Ti(HCl)NCl3 on the N/Ti-terminated (100) surface of TiN by rev-vdW-DF2 (remark: some starts fell apart, so it may be short-lived) → titanium–nitrogen bond length in the adsorbate 1.75 Å